Calculated properties

B2 TiRu [Pm-3m], biaxially strained by +2.4% in the (111) plane
functional: PBE
length of lattice vector a: 3.109 Å
density: 8.241 g/cm³
average distance from each atom to its closest neighbor: 2.611 Å
smallest first-neighbour distance of ruthenium: 2.611 Å
distance from ruthenium to the furthest atom in its first coordination sphere: 2.719 Å
perpendicular strain ε⊥ along the (111) normal: -2.139 %
experiment: unstrained TiRu (B2, Pm-3m): a = 3.067 Å

Sn3Si2GeO12 [P2], at 10 GPa
functional: PBE
length of lattice vector a: 5.769 Å
lattice constant b: 4.876 Å
density: 5.219 g/cm³
average distance from each atom to its closest neighbor: 1.746 Å
smallest first-neighbour distance of germanium: 1.769 Å
distance from germanium to the furthest atom in its first coordination sphere: 1.786 Å

tetragonal TeMoS₆ [P4/mmm], pressure: 4 GPa
functional: PBEsol
length of lattice vector a: 4.739 Å
c: 9.548 Å
density: 3.221 g/cm³
average distance from each atom to its closest neighbor: 2.326 Å
⟨d⟩ from the Te site to its 6 NNs: 2.420 Å

zinc-blende AlAs [F-43m], at 1 GPa
functional: PBEsol
length of lattice vector a: 5.656 Å
density: 3.741 g/cm³
average distance from each atom to its closest neighbor: 2.449 Å
smallest first-neighbour distance of arsenic: 2.449 Å
distance from arsenic to the furthest atom in its first coordination sphere: 2.449 Å
dilatation ΔV/V: -1.330 %
experiment: AlAs (zincblende, F-43m) at ambient pressure: a = 5.661 Å (298 K), density = 3.7 g/cm³ (298 K)

Cu2AuIn2 [P3m1]
functional: PBEsol
length of lattice vector a: 4.374 Å
c: 5.281 Å
density: 10.51 g/cm³
average distance from each atom to its closest neighbor: 2.588 Å
smallest first-neighbour distance of indium: 2.534 Å
distance from indium to the furthest atom in its first coordination sphere: 2.965 Å

monoclinic Ni-Ag-Cu compound Ni₂AgCu₃ [Pm], biaxially strained by -1.2% in the (001) plane
functional: PBEsol
length of lattice vector a: 4.362 Å
lattice constant b: 2.561 Å
c: 6.328 Å
density: 9.773 g/cm³
average distance from each atom to its closest neighbor: 2.486 Å
smallest first-neighbour distance of copper: 2.456 Å

rhombohedral indium bismuth telluride (InBi₃Te₃) [R3m]
functional: PBE+D3(BJ)
length of lattice vector a: 4.310 Å
c: 41.94 Å
density: 8.302 g/cm³
average distance from each atom to its closest neighbor: 3.097 Å
smallest first-neighbour distance of indium: 3.010 Å
distance from indium to the furthest atom in its first coordination sphere: 3.221 Å

CaMgPt6O8 [Pm-3]
functional: PBE
length of lattice vector a: 5.820 Å
density: 11.48 g/cm³
average distance from each atom to its closest neighbor: 2.119 Å
smallest first-neighbour distance of calcium: 2.645 Å
distance from calcium to the furthest atom in its first coordination sphere: 2.645 Å